Calculated properties

monoclinic LiN6Na [P2/m, #10] by hybrid DFT (HSE06) (remark: doubtful: it includes the strain energy of another functional's geometry) → E_mix (ref. LiN3 and NaN3, both C2/m) 14.05 meV per atom